Simulation summary

1. CO₂ (space group R3̄c): HSE06+D3 calculated band gap 8.4 eV